Formula; Space group; Case; Method; Remark; Substitution energy E_sub [eV]
LaSc3Al8; P3m1; Hf substituting for Sc (next to 12 Al, 1 La and 3 Sc), 1 in 9; HSE06 hybrid DFT; -; 0.2
SrAuIn2Ge; I4mm, #107; Y_{Sr} defect, site fraction 1/5; DFT-LDA; doubtful: it includes the strain energy of another functional's geometry; 0.9
WPt4; C2/m, #12; Cu_{Pt} defect, site fraction 1/24; HSE06 hybrid DFT; doubtful: it includes the strain energy of another functional's geometry; 0.0
Ti4RuNi3; P4/mmm, #123; Co_{Ni} defect (site 2 of 3), site fraction 1/12; GAM; -; 0.0
Sr2PdIn2Sn4; I4/mmm; Ba substituting for Sr, 1 in 8; DFT (PBEsol); -; -0.3
Hf2Cr3Al; R-3m; Zn substituting for Al, 1 in 4; SOGGA; -; 0.6
ζ-Fe2N-type W2C; -; substitutional vanadium on the W site, site fraction 1/16; r2SCAN+rVV10; -; -1.2
Cd2Sn2As3Sb; C2, #5; Se_{As} defect (site 1 of 2), site fraction 1/12; PET-MAD-S 1.6 (machine-learned potential); -; -0.5
Sc4AgZn2In; R-3m; Ga substituting for Zn, 1 in 8; r2SCAN meta-GGA; -; -0.5
Y2PdCu3Ga4; C222, #21; Si_{Ga} defect (site 3 of 3), site fraction 1/12; HSE06 hybrid DFT; -; -0.5
CaRu6P4; P-6m2, #187; S_{P} defect (9-fold site), site fraction 1/12; DFT (PBEsol); -; 1.3
WPt6Cu; P4/mmm, #123; Au_{Cu} defect, site fraction 1/4; OFR2; doubtful: it includes the strain energy of another functional's geometry; 0.6
Pt2Al3; P-3m1, #164; Si_{Pt} defect, site fraction 1/18; rev-vdW-DF2; doubtful: it includes the strain energy of another functional's geometry; 3.4
B1 InAs; -; Ir_{In} defect, site fraction 1/16; r2SCAN meta-GGA; doubtful; -0.1
HfNb2P; Cmcm, #63; Mo_{Hf} defect, site fraction 1/6; HSE06 hybrid DFT; -; 1.6
Ti4Fe3Pd; P4/mmm, #123; Mn_{Fe} defect (site 1 of 3), site fraction 1/12; r2SCAN meta-GGA; doubtful; 0.1
Pd6AgSb; P4/mmm; Cd substituting for Ag, 1 in 4; r2SCAN+SOC; doubtful: it includes the strain energy of another functional's geometry; -1.0
Ti2WMoC3; P1; Nb substituting for Mo, 1 in 4; r2SCAN+SOC; doubtful: it includes the strain energy of another functional's geometry; -0.7
Gd2GeO5; P21/c; Na substituting for Ge, 1 in 4; DFT (PBEsol); -; 5.2
CaV2O5; P21/m, #11; Pb_{V} defect, site fraction 1/8; r2SCAN+rVV10; doubtful: it includes the strain energy of another functional's geometry; 5.4
MAX-phase Mo2GaC; -; S_{C} defect, site fraction 1/8; vdW-DF2; -; 1.0
AsP; P21/m, #11; Ge_{As} defect, site fraction 1/16; rVV10; -; 0.1
Pb4SnS3Se2; Cm, #8; Cl_{Se} defect (next to 6 Pb), site fraction 1/6; DFT (PBEsol); -; -0.3
AgFeS2; I-42d, #122; Pb_{Ag} defect, site fraction 1/16; DFT (PBEsol); -; -0.3
A15 V3Pt; Pm-3n, #223; Cu_{Pt} defect, site fraction 1/8; DFT-LDA; doubtful: it includes the strain energy of another functional's geometry; 1.9
CsZn4P3; P4/mmm, #123; Ba_{Cs} defect, site fraction 1/4; optB88-vdW; doubtful: it includes the strain energy of another functional's geometry; -0.6
α-Ti2O3; -; Sn_{Ti} defect, site fraction 1/16; r2SCAN meta-GGA; -; 5.9
Hf3Rh2In3; P-62m; Ir substituting for Rh, 1 in 6; r2SCAN meta-GGA; -; -0.2
Bi4As3; R-3m, #166; Mg_{Bi} defect (3-fold site), site fraction 1/16; BEEF-vdW; doubtful: it includes the strain energy of another functional's geometry; -0.6
GaAl2P2Sb; Imm2, #44; Se_{Sb} defect, site fraction 1/5; HSE06 hybrid DFT; doubtful: it includes the strain energy of another functional's geometry; -0.3
V2Mo2Ge3Si5; Amm2; Fe substituting for V (next to 3 Ge and 7 Si), 1 in 6; DFT (PBEsol); -; 0.9
Zn4SnGeO8; I-4m2, #119; Sb_{Zn} defect, site fraction 1/8; HSE06 hybrid DFT; doubtful: it includes the strain energy of another functional's geometry; 3.3